Relaxed structures from a DFT study of Al on Si's site at the Si core of the 30° Shockley partial in SiC (F-43m)

They can include metastable forms and reference structures, such as a clean host or a free molecule. Learned potentials proposed many of the starting structures, and made any amorphous part.

The defect in the dipole's cell (AlC288Si287, charge -1), relaxed in r2SCAN:
576
Lattice="16.4965 -15.1155 0.7512 15.6266 15.1155 -0.6638 0 0 12.3218" pbc="T T T"
C 9.602 7.228 -0.273
Si 20.336 5.35 -0.167
C 20.322 7.225 -0.172
Si 11.403 7.85 -0.189
Si 22.085 7.858 -0.227
C 11.422 9.747 -0.168
C 16.854 2.196 -0.055
Si 13.268 2.822 -0.092
Si 18.617 2.837 -0.081
C 13.211 4.695 -0.143
C 18.573 4.713 -0.125
Si 14.991 5.348 -0.123
C 14.9 7.194 -0.134
Al 16.766 7.849 -0.13
C 16.771 9.825 -0.099
Si 13.225 10.367 -0.107
Si 18.534 10.368 -0.121
C 18.578 12.262 -0.07
Si 11.665 0.298 0.041
Si 16.936 0.315 0.03
C 13.269 12.263 -0.037
Si 15.07 12.9 -0.018
C 9.973 -0.366 0.115
Si 9.986 -2.254 0.229
Si 20.633 -2.187 0.179
C 22.519 -5.334 0.318
C 24.322 -2.761 0.334
Si 8.249 -4.817 0.366
Si 24.316 -4.682 0.388
C 8.273 -2.996 0.361
C 6.463 -5.392 0.453
Si 4.707 -2.23 0.549
Si 26.152 -2.175 0.653
C 4.737 -0.332 0.66
Si 3.048 0.319 0.745
C 31.683 -0.316 0.844
Si 29.93 0.318 0.896
C 3.236 2.213 0.914
C 26.304 -0.285 0.954
Si 5.057 2.82 0.974
Si 26.523 2.894 1.136
C 5.096 4.714 1.058
C 26.546 4.766 1.169
Si 6.903 5.319 1.19
Si 8.707 7.872 1.242
C 7.368 -0.503 1.261
C 8.783 2.144 1.317
C 24.752 2.347 1.256
C 10.52 4.699 1.329
Si 22.992 5.389 1.287
C 22.986 7.256 1.295
Si 10.564 2.809 1.383
Si 21.27 2.847 1.401
C 15.903 4.711 1.425
C 21.237 4.727 1.365
Si 12.311 5.334 1.379
Si 17.684 5.35 1.426
C 12.286 7.224 1.373
Si 14.086 7.842 1.393
Si 19.424 7.84 1.39
C 14.105 9.741 1.433
C 19.43 9.73 1.399
Si 15.9 10.377 1.437
C 23.088 -0.31 1.49
Si 19.601 0.321 1.55
C 14.18 2.193 1.472
C 19.517 2.202 1.464
Si 15.952 2.832 1.472
C 17.699 7.194 1.477
C 15.928 12.275 1.519
Si 17.719 12.896 1.496
C 12.524 -0.326 1.619
C 17.845 -0.319 1.583
Si 9 0.268 1.571
Si 14.28 0.312 1.582
Si 24.728 0.528 1.591
C 14.401 -12.9 1.693
Si 16.185 -12.272 1.672
C 16.231 -10.38 1.731
Si 18.017 -9.754 1.742
Si 16.22 -4.718 1.738
C 16.173 -2.834 1.688
Si 12.609 -2.209 1.706
Si 17.942 -2.201 1.684
Si 12.69 -9.736 1.779
C 12.691 -7.855 1.797
C 18.031 -7.863 1.765
Si 14.465 -7.23 1.765
Si 19.819 -7.238 1.8
C 14.446 -5.347 1.753
C 19.811 -5.347 1.781
Si 10.886 -4.735 1.816
Si 21.598 -4.712 1.829
C 10.855 -2.853 1.781
C 21.557 -2.824 1.763
Si 7.357 -2.305 1.842
Si 23.335 -2.159 1.785
C 23.412 -7.886 1.919
Si 9.134 -7.248 1.896
C 9.125 -5.379 1.909
C 25.219 -5.331 1.964
Si 5.57 -4.767 2.008
C 5.591 -2.892 2.038
Si 27.028 -4.728 2.112
Si 5.797 0.274 2.115
C 27.066 -2.833 2.188
Si 28.887 -2.217 2.262
C 2.19 -0.321 2.279
Si 0.442 0.316 2.328
C 29.031 -0.32 2.415
Si 27.298 0.323 2.504
C 5.988 2.155 2.505
C 27.379 2.226 2.646
Si 25.661 5.386 2.732
Si 7.815 2.744 2.78
Si 23.89 2.948 2.825
C 7.81 4.664 2.767
C 23.878 4.799 2.815
Si 9.605 5.321 2.841
C 9.6 7.228 2.811
C 22.165 2.223 2.94
C 13.219 4.707 2.938
Si 20.343 5.349 2.915
C 14.987 7.224 2.947
C 20.341 7.229 2.915
Si 16.783 7.842 2.948
Si 11.398 7.853 2.893
Si 22.098 7.866 2.855
C 11.418 9.751 2.914
Si 22.224 0.332 3.04
C 11.482 2.183 2.966
C 16.857 2.196 3.024
Si 13.267 2.822 2.99
Si 18.622 2.829 3.003
C 18.581 4.7 2.963
Si 15.006 5.34 2.955
C 16.777 9.741 2.976
Si 13.221 10.368 2.971
Si 18.556 10.362 2.954
C 13.259 12.265 3.048
C 18.6 12.26 3.008
C 15.192 -0.321 3.128
C 20.487 -0.312 3.118
Si 11.585 0.303 3.133
Si 16.945 0.314 3.109
Si 15.057 12.902 3.066
C 17.059 -12.901 3.202
Si 18.855 -12.275 3.213
C 13.511 -2.84 3.245
C 18.854 -2.833 3.249
Si 15.272 -2.204 3.216
C 9.791 -0.343 3.216
Si 13.529 -12.265 3.252
C 13.567 -10.374 3.303
C 18.904 -10.383 3.284
Si 20.701 -9.763 3.339
Si 15.346 -9.748 3.281
C 15.355 -7.86 3.302
Si 11.802 -7.235 3.35
Si 17.135 -7.234 3.302
C 11.787 -5.357 3.341
C 17.12 -5.346 3.288
Si 13.552 -4.722 3.294
Si 18.902 -4.719 3.304
Si 9.943 -2.219 3.314
Si 20.63 -2.194 3.264
C 10.034 -7.865 3.41
C 20.72 -7.865 3.355
Si 22.515 -7.239 3.431
C 22.521 -5.33 3.398
C 24.331 -2.751 3.41
C 6.458 -5.374 3.534
Si 8.216 -4.736 3.453
Si 24.319 -4.678 3.467
C 8.181 -2.818 3.453
Si 4.766 -2.245 3.623
Si 26.181 -2.186 3.73
C 4.947 -0.349 3.715
Si 3.146 0.303 3.807
C 31.654 -0.316 3.933
C 26.421 -0.318 4.047
Si 29.907 0.319 3.988
Si 24.775 0.526 3.956
C 3.26 2.199 3.988
Si 5.072 2.809 4.048
C 5.102 4.709 4.131
Si 26.538 2.902 4.222
C 24.782 2.341 4.342
C 26.552 4.771 4.25
Si 6.905 5.318 4.266
Si 8.705 7.873 4.322
C 8.75 2.127 4.417
C 10.516 4.693 4.411
C 21.239 4.726 4.446
Si 22.994 5.391 4.374
C 12.3 7.223 4.445
C 22.991 7.257 4.378
C 14.183 2.195 4.55
C 19.516 2.198 4.547
Si 10.552 2.797 4.471
Si 21.269 2.846 4.484
C 15.905 4.71 4.506
Si 12.313 5.331 4.461
Si 17.682 5.34 4.496
C 17.658 7.222 4.499
Si 14.096 7.848 4.48
Si 19.433 7.845 4.46
C 14.106 9.741 4.511
C 19.429 9.727 4.483
Si 15.896 10.365 4.522
C 23.198 -0.274 4.596
Si 14.284 0.311 4.644
Si 19.591 0.318 4.641
Si 15.955 2.828 4.551
C 15.934 12.261 4.584
Si 17.722 12.893 4.568
C 12.533 -0.327 4.667
C 17.838 -0.319 4.668
C 14.393 -12.899 4.774
Si 16.179 -12.27 4.753
C 16.228 -10.379 4.812
Si 18.015 -9.751 4.823
C 18.031 -7.86 4.846
Si 14.466 -7.23 4.847
C 14.446 -5.346 4.836
Si 16.219 -4.718 4.82
C 10.857 -2.857 4.836
C 16.172 -2.834 4.771
C 21.574 -2.811 4.843
Si 12.61 -2.211 4.773
Si 17.94 -2.202 4.766
Si 8.928 0.262 4.823
Si 12.694 -9.733 4.861
C 12.694 -7.853 4.88
Si 19.82 -7.235 4.881
C 19.814 -5.342 4.861
Si 10.888 -4.737 4.883
Si 21.604 -4.705 4.909
Si 23.364 -2.141 4.872
C 23.412 -7.886 4.999
Si 9.138 -7.25 4.959
C 9.127 -5.383 4.955
C 25.217 -5.33 5.045
Si 5.571 -4.772 5.1
Si 7.335 -2.298 5.103
Si 27.025 -4.728 5.197
C 5.577 -2.902 5.15
C 27.06 -2.834 5.282
C 2.201 -0.322 5.322
Si 28.879 -2.211 5.351
Si 0.449 0.316 5.384
Si 5.719 0.289 5.368
C 29.005 -0.314 5.519
Si 27.251 0.336 5.604
C 5.955 2.178 5.604
C 7.34 -0.49 5.682
C 27.378 2.231 5.732
C 7.806 4.673 5.848
Si 25.657 5.388 5.812
Si 7.797 2.76 5.871
Si 23.896 2.906 5.894
C 23.884 4.777 5.89
Si 9.605 5.323 5.922
C 9.606 7.23 5.888
Si 22.094 7.858 5.933
C 11.5 2.186 6.045
C 22.163 2.223 6.016
C 13.223 4.711 6.019
C 18.576 4.71 6.036
Si 15.007 5.34 6.039
Si 20.343 5.345 5.994
C 14.986 7.225 6.028
C 20.327 7.223 5.988
Si 16.771 7.848 6.032
Si 11.406 7.853 5.972
C 11.423 9.748 5.993
Si 18.547 10.358 6.038
Si 22.259 0.342 6.103
C 16.855 2.196 6.106
Si 13.274 2.827 6.069
Si 18.62 2.829 6.081
C 16.77 9.737 6.058
Si 13.223 10.369 6.054
C 18.569 12.247 6.09
C 13.268 12.262 6.124
Si 15.069 12.896 6.143
C 15.175 -0.32 6.211
C 20.505 -0.309 6.182
Si 11.668 0.301 6.202
Si 16.937 0.313 6.191
C 17.062 -12.902 6.276
Si 13.527 -12.265 6.337
Si 18.859 -12.276 6.287
C 13.501 -2.835 6.327
C 18.858 -2.831 6.327
Si 15.265 -2.203 6.297
Si 20.634 -2.189 6.339
C 9.975 -0.362 6.276
C 13.568 -10.375 6.385
C 18.906 -10.384 6.358
Si 20.702 -9.767 6.415
Si 15.346 -9.748 6.362
C 15.356 -7.86 6.383
C 20.719 -7.869 6.434
Si 11.8 -7.231 6.431
Si 17.136 -7.234 6.383
C 11.778 -5.35 6.423
C 17.122 -5.346 6.368
Si 13.547 -4.719 6.375
Si 18.903 -4.718 6.384
Si 9.988 -2.252 6.39
C 10.029 -7.853 6.491
Si 22.514 -7.242 6.511
C 22.519 -5.333 6.479
Si 8.252 -4.816 6.527
Si 24.315 -4.682 6.549
C 8.274 -2.995 6.522
C 24.321 -2.761 6.495
C 6.464 -5.392 6.614
Si 4.704 -2.237 6.709
Si 26.15 -2.174 6.814
C 4.735 -0.338 6.82
Si 3.047 0.317 6.905
C 31.683 -0.32 7.005
C 26.303 -0.285 7.115
Si 29.929 0.317 7.057
C 3.236 2.211 7.075
Si 5.057 2.82 7.135
C 5.096 4.714 7.219
Si 26.523 2.895 7.298
C 26.546 4.766 7.33
C 7.368 -0.502 7.421
C 24.753 2.347 7.418
Si 6.903 5.319 7.35
Si 22.996 5.388 7.447
Si 8.706 7.872 7.401
C 8.785 2.145 7.478
Si 10.566 2.811 7.545
C 10.524 4.702 7.489
C 21.24 4.725 7.524
Si 12.316 5.336 7.543
C 12.303 7.226 7.525
C 22.991 7.255 7.454
Si 19.434 7.846 7.54
C 14.181 2.195 7.633
C 19.519 2.197 7.623
Si 15.954 2.828 7.635
Si 21.273 2.844 7.561
C 15.905 4.71 7.587
Si 17.682 5.34 7.577
C 17.659 7.222 7.556
Si 14.097 7.85 7.57
C 14.105 9.742 7.593
C 19.431 9.73 7.56
Si 15.895 10.366 7.613
C 17.846 -0.319 7.744
C 23.088 -0.311 7.651
Si 9.001 0.269 7.732
Si 14.28 0.312 7.743
Si 19.602 0.318 7.71
C 15.933 12.261 7.67
Si 17.719 12.892 7.659
Si 16.185 -12.271 7.833
C 16.173 -2.834 7.849
Si 17.943 -2.202 7.845
C 12.525 -0.325 7.78
Si 24.728 0.528 7.753
C 14.402 -12.901 7.854
C 16.23 -10.38 7.892
Si 18.017 -9.754 7.903
Si 12.69 -9.736 7.941
C 18.031 -7.863 7.926
Si 14.465 -7.23 7.927
C 14.447 -5.347 7.914
C 19.81 -5.347 7.942
Si 16.22 -4.718 7.899
C 10.856 -2.852 7.942
C 21.557 -2.824 7.925
Si 12.609 -2.209 7.867
Si 23.335 -2.159 7.946
C 12.692 -7.855 7.958
Si 19.819 -7.238 7.961
Si 10.887 -4.734 7.977
Si 21.598 -4.712 7.99
Si 7.357 -2.305 8.002
C 23.412 -7.886 8.079
Si 9.138 -7.248 8.056
C 9.126 -5.379 8.07
C 25.219 -5.33 8.125
Si 5.574 -4.767 8.171
C 5.59 -2.893 8.198
Si 27.028 -4.727 8.273
C 27.065 -2.833 8.348
Si 5.796 0.272 8.276
Si 28.885 -2.217 8.424
C 2.189 -0.325 8.438
Si 0.442 0.317 8.487
C 29.03 -0.32 8.576
Si 27.297 0.324 8.665
C 5.988 2.154 8.665
C 27.379 2.226 8.807
Si 7.815 2.744 8.941
C 7.81 4.663 8.927
Si 25.661 5.386 8.893
Si 23.89 2.948 8.986
C 23.878 4.8 8.976
Si 9.605 5.321 9.002
C 9.601 7.228 8.966
Si 22.098 7.865 9.009
C 11.482 2.183 9.127
C 22.165 2.223 9.102
C 13.219 4.707 9.1
C 18.581 4.699 9.108
Si 15.006 5.34 9.124
Si 20.343 5.349 9.071
C 14.987 7.224 9.11
C 20.341 7.229 9.06
Si 16.783 7.841 9.116
Si 11.399 7.853 9.051
C 16.777 9.74 9.139
C 11.419 9.751 9.073
Si 13.221 10.369 9.139
Si 18.556 10.362 9.123
Si 22.224 0.332 9.202
C 16.857 2.196 9.185
Si 13.267 2.822 9.153
Si 18.622 2.828 9.156
C 13.259 12.266 9.207
C 18.6 12.26 9.169
Si 15.057 12.903 9.223
C 15.192 -0.321 9.288
C 20.487 -0.312 9.28
Si 11.585 0.303 9.295
Si 16.945 0.314 9.27
C 17.06 -12.901 9.362
Si 13.529 -12.265 9.413
Si 18.856 -12.275 9.373
C 18.904 -10.382 9.444
Si 15.346 -9.748 9.442
C 17.12 -5.346 9.449
C 13.511 -2.84 9.406
C 18.854 -2.833 9.41
Si 15.272 -2.204 9.377
Si 20.63 -2.194 9.425
C 9.791 -0.343 9.377
C 13.567 -10.374 9.464
Si 20.701 -9.763 9.499
C 15.355 -7.86 9.463
C 20.72 -7.865 9.516
Si 11.802 -7.235 9.511
Si 17.135 -7.234 9.463
C 11.787 -5.357 9.502
Si 13.552 -4.722 9.455
Si 18.902 -4.719 9.465
Si 9.943 -2.219 9.475
C 10.034 -7.865 9.571
Si 22.516 -7.239 9.592
C 22.521 -5.33 9.559
Si 8.216 -4.737 9.614
Si 24.319 -4.678 9.628
C 8.18 -2.818 9.613
C 24.331 -2.75 9.571
C 6.457 -5.374 9.695
Si 4.765 -2.245 9.786
Si 26.181 -2.186 9.892
C 4.947 -0.349 9.876
Si 3.146 0.303 9.968
C 31.653 -0.314 10.088
Si 29.906 0.32 10.148
Si 24.774 0.527 10.118
C 3.26 2.2 10.148
C 26.42 -0.317 10.208
Si 5.072 2.81 10.208
C 5.102 4.709 10.291
Si 26.537 2.902 10.383
C 26.551 4.771 10.412
Si 6.905 5.318 10.427
C 24.782 2.341 10.504
Si 22.991 5.392 10.534
C 22.985 7.257 10.536
Si 8.707 7.872 10.481
C 8.748 2.125 10.577
Si 10.55 2.795 10.632
Si 21.266 2.848 10.645
C 10.512 4.69 10.571
C 21.235 4.728 10.606
Si 12.308 5.33 10.624
Si 17.685 5.348 10.646
C 12.285 7.222 10.596
C 17.7 7.191 10.577
Si 19.425 7.838 10.611
C 19.428 9.727 10.646
C 14.182 2.193 10.711
C 19.513 2.203 10.706
Si 15.954 2.832 10.713
C 15.904 4.71 10.668
Si 14.086 7.84 10.657
C 14.106 9.741 10.672
Si 15.9 10.377 10.7
C 15.93 12.277 10.736
Si 17.721 12.897 10.731
C 12.532 -0.329 10.828
C 17.837 -0.319 10.829
C 23.198 -0.274 10.757
Si 14.284 0.311 10.805
Si 19.589 0.321 10.801
C 14.393 -12.899 10.935
Si 16.18 -12.27 10.914
C 16.172 -2.834 10.932
Si 12.609 -2.212 10.934
Si 17.94 -2.201 10.927
C 16.228 -10.378 10.973
Si 18.015 -9.751 10.984
Si 12.693 -9.733 11.022
C 12.693 -7.853 11.041
C 18.031 -7.86 11.006
Si 14.465 -7.23 11.009
Si 19.82 -7.235 11.042
C 14.446 -5.346 10.997
C 19.814 -5.341 11.022
Si 10.887 -4.738 11.044
Si 16.219 -4.718 10.981
C 10.856 -2.858 10.997
C 21.574 -2.81 11.005
Si 23.364 -2.141 11.034
Si 8.927 0.261 10.984
Si 9.134 -7.25 11.119
C 9.126 -5.383 11.116
Si 21.605 -4.705 11.071
C 23.413 -7.887 11.158
C 25.218 -5.33 11.206
Si 5.566 -4.772 11.263
C 5.578 -2.901 11.311
Si 7.335 -2.298 11.264
Si 27.027 -4.729 11.359
C 27.061 -2.834 11.443
Si 28.88 -2.211 11.513
C 2.202 -0.318 11.482
Si 0.449 0.316 11.543
Si 5.72 0.291 11.529
C 29.006 -0.314 11.679
C 7.34 -0.49 11.843
Si 27.252 0.336 11.765
C 5.955 2.179 11.764
C 27.378 2.231 11.893
Si 7.796 2.759 12.032
C 7.804 4.672 12.009
Si 25.655 5.388 11.973
Si 23.895 2.907 12.055
C 23.881 4.778 12.051
Si 9.603 5.322 12.083
C 11.495 2.179 12.205
C 22.161 2.225 12.177
C 20.504 -0.306 12.343
Si 22.258 0.344 12.264
C 17.062 -12.901 12.436
Si 18.859 -12.276 12.448
C 15.175 -0.32 12.372
Si 13.527 -12.265 12.498
C 13.568 -10.375 12.546
C 18.906 -10.383 12.519
Si 15.346 -9.748 12.523
C 15.356 -7.86 12.544
Si 17.136 -7.233 12.543
C 17.122 -5.346 12.529
Si 13.547 -4.719 12.536
Si 18.903 -4.717 12.545
C 13.501 -2.836 12.488
C 18.857 -2.831 12.488
Si 15.265 -2.203 12.458
Si 20.703 -9.767 12.576
C 20.72 -7.868 12.595
Si 11.797 -7.231 12.592
C 11.777 -5.35 12.584
C 10.025 -7.853 12.652
Si 22.515 -7.242 12.672
